Simulation summary

- TaNb5AsBi5 [Imm2]: MACE-MPA-0 (machine-learned potential) shear modulus (Hill average) 33.48 GPa, Young's modulus (Hill average) 92.06 GPa, Poisson's ratio (Hill average) 0.375, longitudinal speed of sound in a polycrystal 3.886 km/s, transverse speed of sound in a polycrystal 1.740 km/s, elastic Debye temperature 208.3 K
- CaGe2AsP [P2/m, #10]: rVV10 shear modulus (Hill average) 32.87 GPa, Young's modulus (Hill average) 79.56 GPa, highest zone-centre vibration of the computed cell 274.7 cm⁻¹, energy of mixing from CaGe2P2 and CaGe2As2 in the R-3m structure 4.916 meV/atom, Poisson's ratio (Hill average) 0.210
- SnSi5 [C2/m, #12]: GFN1-xTB (tight binding) shear modulus (Hill average) 37.28 GPa, Young's modulus (Hill average) 97.09 GPa, Poisson's ratio (Hill average) 0.302, Vickers hardness (empirical estimate) 5.629 GPa, longitudinal speed of sound in a polycrystal 6.554 km/s, transverse speed of sound in a polycrystal 3.489 km/s
- LaPtZn2 [R3m, #160]: MACE-MPA-0 (machine-learned potential) shear modulus (Hill average) 22.24 GPa, Young's modulus (Hill average) 60.12 GPa, elastic constant C11 109.0 GPa, elastic constant C12 64.28 GPa, elastic constant C13 48.80 GPa, elastic constant C33 79.60 GPa
- PtIn4 [Pm-3m, #221]: PET-OMat-S (machine-learned potential) shear modulus (Hill average) 8.97 GPa, Young's modulus (Hill average) 25.30 GPa, elastic constant C11 96.59 GPa, elastic constant C12 21.75 GPa, elastic constant C44 1.34 GPa, Poisson's ratio (Hill average) 0.410
- Ni2Ag3 [R-3m]: EAM (force field) shear modulus (Hill average) 38.28 GPa, Young's modulus (Hill average) 103.8 GPa, elastic constant C11 184.4 GPa, elastic constant C12 93.01 GPa, elastic constant C13 82.88 GPa, elastic constant C33 195.5 GPa
- NaIn2GaCl4 [P2/m, #10]: MACE-MPA-0 (machine-learned potential) shear modulus (Hill average) 6.90 GPa, Young's modulus (Hill average) 18.41 GPa, Poisson's ratio (Hill average) 0.334, longitudinal speed of sound in a polycrystal 2.941 km/s, transverse speed of sound in a polycrystal 1.469 km/s, elastic Debye temperature 157.7 K
- Nb2TiMo [F-43m, #216]: PET-OMAD-S (machine-learned potential) shear modulus (Hill average) 25.62 GPa, Young's modulus (Hill average) 72.82 GPa, elastic constant C11 208.8 GPa, elastic constant C12 126.8 GPa, elastic constant C44 18.52 GPa, Poisson's ratio (Hill average) 0.421
- Co2SiGe3 [Pn-3m]: PET-OMAD-S (machine-learned potential) shear modulus (Hill average) 56.80 GPa, Young's modulus (Hill average) 151.6 GPa, highest zone-centre vibration of the computed cell 298.5 cm⁻¹, energy of mixing from CoSi2 and CoGe2 in the Fm-3m structure 25.18 meV/atom, Poisson's ratio (Hill average) 0.334, longitudinal speed of sound in a polycrystal 5.614 km/s
- CdPb4S5 [Immm, #71]: PET-OMAD-S (machine-learned potential) shear modulus (Hill average) 21.91 GPa, Young's modulus (Hill average) 58.10 GPa, Poisson's ratio (Hill average) 0.326, longitudinal speed of sound in a polycrystal 3.368 km/s, transverse speed of sound in a polycrystal 1.713 km/s, elastic Debye temperature 196.8 K
- Zr5Co4Cu [P4/mmm]: PET-OMat-S (machine-learned potential) shear modulus (Hill average) 35.26 GPa, Young's modulus (Hill average) 96.81 GPa, elastic constant C11 174.7 GPa, elastic constant C12 106.8 GPa, elastic constant C13 101.9 GPa, elastic constant C33 170.9 GPa
- Zr2NiAs4 [P-4m2]: PET-OMat-S (machine-learned potential) shear modulus (Hill average) 50.75 GPa, Young's modulus (Hill average) 133.0 GPa, elastic constant C11 177.5 GPa, elastic constant C12 83.94 GPa, elastic constant C13 97.60 GPa, elastic constant C33 141.4 GPa
- Sc9HfZr2 [Immm, #71]: MACE-MPA-0 (machine-learned potential) shear modulus (Hill average) 36.24 GPa, Young's modulus (Hill average) 89.20 GPa, highest zone-centre vibration of the computed cell 195.4 cm⁻¹, energy of mixing from Sc3Zr and Sc3Hf in the I4/mmm structure 0.435 meV/atom, Poisson's ratio (Hill average) 0.231, longitudinal speed of sound in a polycrystal 4.807 km/s
- In5GaAs3PSb2 [P1, #1]: MACE-MPA-0+D3(BJ) (machine-learned potential) shear modulus (Hill average) 20.85 GPa, Young's modulus (Hill average) 55.60 GPa, highest zone-centre vibration of the computed cell 316.7 cm⁻¹, energy of mixing from In5GaP4Sb2 and In5GaAs4Sb2 in the C222 structure -3.459 meV/atom, Poisson's ratio (Hill average) 0.333, Vickers hardness (empirical estimate) 3.148 GPa
- Sc3InY2N6 [Pmmm, #47]: PET-MAD-S 1.6 (machine-learned potential) shear modulus (Hill average) 122.9 GPa, Young's modulus (Hill average) 298.6 GPa, Poisson's ratio (Hill average) 0.214, longitudinal speed of sound in a polycrystal 7.799 km/s, transverse speed of sound in a polycrystal 4.703 km/s, elastic Debye temperature 663.0 K
- AgCoSeS [Cm, #8]: GGA-PBEsol shear modulus (Hill average) 24.23 GPa, Young's modulus (Hill average) 67.01 GPa, highest zone-centre vibration of the computed cell 387.4 cm⁻¹, Poisson's ratio (Hill average) 0.383, longitudinal speed of sound in a polycrystal 4.450 km/s, transverse speed of sound in a polycrystal 1.938 km/s